Calculated properties

We ran PBE0-D3(BJ)//ωB97X-D3(BJ) on the gas-phase dissociation Si(OH)(OMe)3 → Si(OMe)3 + OH (remark: not checked against measurements) and found that its energy required to break the bond at T = 0 K is 5.64 eV.
We ran PBEsol ΔSCF on r²SCAN+rVV10 geometries on an O atom (in C2H3O2; bonded to C, and to In of the surface) of reacted acetic acid (split into C2H3O2 (on In and Zn) and H (on O)) on bare amorphous InGaZnO4 (coverage 0.86 per nm²) (remark: its lab check passed, but had no case like this; one small patch, and a learned potential made the glass; other products may be lower) and found that its O 1s BE (vs. E_vac of the adsorbate-free surface, one-point calibration to experiment) is 537.91 eV and its O 1s CLS relative to the substrate component is 1.83 eV.
We ran BEEF-vdW on rev-vdW-DF2 geometries on an ordered monolayer of the thiol C6H6S (R-SH → RS* + ½ H2, R = phenyl) on clean molybdenum (110) surface (packing density 3.58 molecules/nm², 1 per supercell) (remark: not checked against measurements) and found that its per-molecule reaction energy ΔEr (from the uncoated surface and gaseous reactant, ΔEr < 0 favorable) is -2.36 eV and its substrate workfunction (WF) before SAM deposition is 4.79 eV.
When the nitrogen dangling bond with two N–Si back bonds near the interface between SiO2 and Si3N4 (4.4 Å into the a-Si3N4 from interface 1) is calculated with HSE06 (remark: one site in one model; the glass itself may hold the carrier; this method missed its lab check), the thermodynamic transition level ε(+1/0) relative to the valence band maximum of amorphous Si3N4 is 0.15 eV.
We ran r²SCAN+rVV10 on a slab model of the monoclinic Hf0.5Zr0.5O2 (001) surface (P21/c, free-standing, 6 cation layers) (Hf/Zr alternating plane by plane, 1×2 in-plane cell, unpassivated) (remark: the same calculation in HSE06 missed its lab check; the k-mesh can miss a band edge) and found that its ionisation energy I from bulk Ev (mean of top and bottom faces) is 7.97 eV.
When Nb on Zr(0001) in pseudomorphic registry is calculated with RPBE (remark: the same calculation in r2SCAN+rVV10 missed its lab check on wetting; the slab's magnetism may be an artefact), the layer 1 addition energy per atom, relative to the equilibrium bulk metal (negative: wets) is 0.77 eV, the ΔE per atom for adding monolayer 2 from unstrained bulk metal is -0.07 eV, the ΔE per atom for adding monolayer 3 from unstrained bulk metal is 0.29 eV, the change in surface free energy from the first ML at 0 K, with the metal chemical potential set to the bulk metal is 1.34 J m⁻², the cohesive energy per atom of the first monolayer on the substrate, including film–substrate bonding, vs. free atoms (positive = bound) is 5.62 eV and the E_buried − E_overlayer per film atom, for the first monolayer under the top substrate layer is -0.42 eV.
When an ordered monolayer of the thiol C18H38S (R-SH → RS* + ½ H2, R = octadecyl) on clean rhodium (111) surface (packing density 5.36 molecules/nm², 1 per supercell) is calculated with rev-vdW-DF2 (remark: this kind of calculation missed its lab check; such changes were mostly too negative), the work function change upon coating is -2.01 eV.
When the etch step *TiCl2 + *O + HF(g) + H2O(g) → *TiCl2-F + *O-H + H2O(g) (HF splitting its H-F bond over TiCl2 and O, with H2O as the proton's relay) on chlorinated (110) surface of rutile TiO2 bearing 2.6 Cl/nm² at terminal sites and 2.6 Cl/nm² at bridging sites (initial bond lengths of one Ti at the site: Ti–O 1.83, 1.84, 1.96, 2.01 Å and Ti–Cl 2.47, 2.50 Å, 1.15 nm² cell) is calculated with ωB97M-V//r²SCAN+rVV10 (remark: not checked against measurements; includes the strain of a crowded layer; other bonds change too; sensitive to the slab's thickness; the product isn't quite the equation's), the ΔE_rxn (separated reactants → separated products) is -0.57 eV, the energy of reaction from the isolated reactants to the adsorbed products, without desorption is -1.38 eV and the desorption energy of the product molecule is 0.81 eV.
When HCN adsorbed at the Al-terminated γ-TiAl(110) surface is calculated with detailed balance with unit sticking on rev-vdW-DF2 (remark: this method missed its lab check on binding energies), the log10 of the desorption rate constant in s⁻¹ at 200 °C is -9.5, the log10 of the desorption rate constant in s⁻¹ at 300 °C is -4.9 and the log10 of the desorption rate constant in s⁻¹ at 400 °C is -1.6.
We ran PBEsol on fluorite-type PtGa2 [Fm-3m, #225] (remark: not checked against measurements) and found that its electron-phonon coupling parameter is 0.663, its transport electron-phonon coupling constant λtr is 0.645 and its ωln (log-averaged phonon frequency) is 8.41 meV.
We ran B2GP-PLYP-D3(BJ)//ωB97X-D3(BJ) on the RuO3 + O⁺ + 2e⁻ channel in the electron ionization of gas-phase RuO4 (remark: not checked against measurements) and found that its reaction threshold energy from thermochemistry at 0 K is 18.09 eV.
We ran r2SCAN on BaNiSn3 [I4mm] (r2SCAN structure) and found that its Sharvin conductance per unit area through the (001) plane is 0.293 ×10¹⁵ S/m², its Sharvin conductance per unit area through the (100) plane is 0.403 ×10¹⁵ S/m², its Sharvin conductance per unit area through the (110) plane is 0.395 ×10¹⁵ S/m², its Sharvin conductance per unit area through the (101) plane is 0.399 ×10¹⁵ S/m² and its Sharvin conductance per unit area through the (111) plane is 0.395 ×10¹⁵ S/m².
We ran optB88-vdW//r²SCAN+rVV10 on the reaction O-[C3H9Si]* + MoO2Cl2 → O-MoOCl2(O[C3H9Si])* at a full inhibitor layer of (dimethylamino)trimethylsilane (bound by SiMe3(NMe2) + H* → SiC3H9* + C2H7N; 2.5 per nm²), less one molecule per cell, on (101) face of α-cristobalite (SiO2) bearing 4.9 single silanol groups per square nanometer (in-plane cell area 1.63 nm²) (remark: not checked against measurements) and found that its TS energy relative to separated reactants is 1.38 eV, its activation barrier from the adsorbed state is 2.19 eV and its E(adsorbed products) − E(separated reactants) is -0.58 eV.
When the reaction SiH3(g) + H* → SiH4(g) (abstraction by a radical) at a surface Ge atom next to Si on H-covered Si(001)-2×1 (2.36 nm² cell) is calculated with r²SCAN+rVV10 (remark: not checked against measurements), the ΔE_rxn from the separated reactants to the separated products is -0.78 eV, the energy of reaction from isolated reactants to adsorbed products, before any product desorbs is -0.99 eV and the desorption energy E_des (gaseous product) is 0.22 eV.
We ran binary-encounter-Bethe (BEB) theory on Hartree-Fock orbitals with an ωB97M-V threshold on gaseous InCl2(OCH2CF3) (name: dichloro(2,2,2-trifluoroethoxo)indium) (remark: not checked against measurements) and found that its maximum total ionisation cross section by electron impact is 16.7 Å² and its incident electron energy at maximum ionization cross section is 92 eV.
We ran r2SCAN on an O atom (neighbours Ga at 1.85 Å (which has 4 O), Ga at 1.90 Å (3 O), Zn at 1.91 Å (3 O); 2.63 Å from the defect) at an O vacancy holding one H (charge 0; as H on metal; the missing O was bonded to 1 Ga and 3 Zn; nearest metals Zn at 1.7 Å, Ga at 1.8 Å, Zn at 2.0 Å, In at 3.2 Å and Ga at 3.5 Å) in In-Ga-Zn oxide (amorphous, 3:2:1 metal atomic ratio) (remark: a learned potential made the glass; this form is never the stable one in HSE06) and found that its s-channel spin population in the atom's projector augmented-wave sphere is 0.005 electrons and its atomic p spin population (PAW sphere) is 0.061 electrons.
We ran binary-encounter-Bethe (BEB) theory on Hartree-Fock orbitals with an ωB97M-V threshold on gaseous HfMe4 (name: tetramethylhafnium) (remark: not checked against measurements; Hartree-Fock's electronic state may differ from DFT's) and found that its total EI cross section (70 eV) is 17.4 Å², its total EI cross section (100 eV) is 16.7 Å², its total EI cross section (200 eV) is 13.0 Å², its total EI cross section (500 eV) is 7.50 Å² and its total EI cross section (1000 eV) is 4.52 Å².
When the gas-phase atomization of HCl to Cl + H is calculated with CCSD(T)//ωB97X-D3(BJ) (remark: not checked against measurements), the energy required to break the bond at T = 0 K is 4.36 eV.
We ran scalar-relativistic r²SCAN on the Se–Lu pair (neutral atoms, isolated) (pair energy minus the sum of the isolated-atom energies, lowest state found) (remark: not checked against measurements) and found that its pair potential V(r) at r = 1.4 Å is 32.21 eV, its pair potential V(r) at r = 1.5 Å is 20.07 eV, its pair potential V(r) at r = 1.6 Å is 11.64 eV, its pair potential V(r) at r = 1.8 Å is 1.733 eV, its pair potential V(r) at r = 2 Å is -2.815 eV and its pair potential V(r) at r = 2.2 Å is -4.591 eV.
We ran ωB97X-D3(BJ) on gaseous SiOClBr⁺ (doublet, cation of: bromochlorooxosilicon) and found that its Hirshfeld spin population on the Cl atom is 0.03 and its Hirshfeld spin population on the Br atom is 0.04.
We ran r²SCAN+rVV10 on ZrO2 with the monoclinic P21/c structure and dual cation substitution by Y (6.25%) and Nb (6.25%) (on a (001) polar-phase template at +2% epitaxial strain, in its own energetically favored orientation, one Zr28Y2Nb2O64 quasirandom configuration) and found that its mean Bader net atomic charge on yttrium is 2.24 e, its mean Bader net atomic charge on zirconium is 2.68 e, its mean Bader net atomic charge on niobium is 2.88 e and its mean Bader net atomic charge on oxygen is -1.33 e.
We ran HISS on oxygen vacancy with incorporated nitrogen near the interface between amorphous HfO2 and the amorphous InGa3Zn2O8 beneath it (2.5 Å into the a-InGa3Zn2O8 from interface 1) (remark: one site in one model; includes a wider rearrangement of the stack; a lower structure may be missing; its depth differs with its charge; not checked against measurements) and found that its passivation energy with respect to molecular N2 for EF at midgap of amorphous InGa3Zn2O8 (exothermic < 0) is 0.07 eV and its defect passivation energy using NH3 precursor, 3/2 H2 released, mid-gap Fermi level of amorphous InGa3Zn2O8 (negative = energy released) is 1.30 eV.
We ran RPBE on an aluminum-site vacancy (v_Al) in vanadium trialuminide (Al3V) [I4/mmm, #139] (TiAl3 prototype, Pearson symbol tI8) (remark: the same calculation in r2SCAN missed its lab check on diffusion in compounds) and found that its effective E_f of the defect in stoichiometric material at 300 °C is 1.63 eV.
When a periodic (111) heterostructure of alternating B1-phase SrO and BaO layers (alternating 1 and 1 cation layers, stress-free, space group R-3m) is calculated with r²SCAN+rVV10 (remark: not checked against measurements), the average distance from Sr to its bonded neighbors is 2.610 Å, the shortest Sr–X bond (X = any bonded atom) is 2.610 Å, the ECN of Sr is 6, the maximum strontium offset with respect to its site in the ideal structure is 0.00 Å, the average distance from Ba to its bonded neighbors is 2.724 Å and the shortest Ba–X bond (X = any bonded atom) is 2.724 Å.
When an intermediate of the gas-phase ligand exchange MoCl4 + Al(N(CH3)2)3 → Mo(N(CH3)2)Cl3 + Al(N(CH3)2)2Cl (triplet, with both the old and the new bonds) is calculated with PBE0-D3(BJ)//ωB97X-D3(BJ) (remark: not checked against measurements), the H − H(separated reactants) at 298 K is -197.8 kJ mol⁻¹.
When interstitial C in 4H-SiC [P63mc] (4H polytype, charge -2, C1 symmetry, atom: the defect's C, with 1 C and 3 Si as neighbours) is calculated with r2SCAN, the highest local vibrational mode (LVM) frequency with only this atom allowed to move is 1156 cm⁻¹, the ν̃_E (intermediate-stiffness axis, all other atoms fixed) is 792 cm⁻¹ and the single-atom vibrational frequency in the softest direction with all other atoms frozen is 413 cm⁻¹.
We ran r2SCAN on the I1 stacking fault on (0001) in GaAs [P63mc] (repeated every 49 Å) (remark: not checked against measurements; a shift away from the gap comes only from the repetition) and found that its calculated narrowing of the energy gap Eg is 0.000 eV, its valence band edge shift with respect to the perfect crystal is -0.005 eV and its E_CBM − E_CBM(perfect crystal) is -0.005 eV.
We ran CCSD(T)//ωB97X-D3(BJ) on ion-pair production in the gas phase (e + TiCl2Br2 → TiCl2Br⁺ + Br⁻ + e) (remark: not checked against measurements; some of this molecule's thresholds have a large triples correction) and found that its reaction threshold energy from thermochemistry at 0 K is 8.78 eV.
We ran PBEsol + Boltzmann transport with a constant mean free path on C14 TaCr2 (after r2SCAN structural relaxation) (remark: not checked against measurements) and found that its Δρ⊥/ρ0 (orbital, averaged over three axes, Bλ = 100 T·nm) is 1.2 %, its Δρ⊥/ρ0 (orbital, averaged over three axes, Bλ = 1000 T·nm) is 30 %, its orbital contribution to the longitudinal magnetoresistance at Bλ = 100 T nm, averaged over x, y and z is 0.41 % and its orbital contribution to the longitudinal magnetoresistance at Bλ = 1000 T nm, averaged over x, y and z is 7.7 %.
When GaN (wurtzite), Sc content 41.7% of all cation sites, Sc in alternate (0001) layers only (Ga28Sc20N48 cell at zero stress, most favorable ferroelectric switching path found without constraints in 48 formula units) is calculated with HSE06 on r²SCAN+rVV10 geometries (remark: not checked against measurements), the ferroelectric switching barrier is 68.4 meV per formula unit.
We ran PBEsol (partly with r²SCAN force constants) + T-matrix and Boltzmann transport on a substitutional barium dopant (BaC) in cubic diamond (carbon) (defect conc. 1E20/cm³, charge 0) (remark: the same calculation in r2SCAN missed its lab check; from a small supercell, whose images affect the defect strongly) and found that its mean defect-induced phonon scattering rate at 4 THz is 26 ns⁻¹, its mean defect-induced phonon scattering rate at 6 THz is 380 ns⁻¹, its mean defect-induced phonon scattering rate at 8 THz is 150 ns⁻¹, its mean defect-induced phonon scattering rate at 12 THz is 72 ns⁻¹, its mean defect-induced phonon scattering rate at 16 THz is 160 ns⁻¹ and its mean defect-induced phonon scattering rate at 24 THz is 190 ns⁻¹.
We ran transition-state theory on rev-vdW-DF2//r²SCAN+rVV10 (no better than guessing on published processes) on the initial uptake of MoCl5 with no inhibitor on bare Cu(111) as against amorphous SiO2 with 4.1 × 10¹⁴ OH/cm² (P_prec = 10 Pa) (remark: this method missed its lab check on sticking probabilities; first steps on ideal surfaces, not a film's selectivity; one patch of a glass that a learned potential made; the slab has a lower form; this approach missed its lab check on selectivity; uptake on Cu(111) may be too high; uptake on SiO2 may be too low) and found that its log10(R_Cu(111)/R_SiO2) for uptake at 250 °C is 2.0, its log10(R_Cu(111)/R_SiO2) for uptake at 400 °C is 2.5 and its log10(R_Cu(111)/R_SiO2) for uptake at 550 °C is 1.9.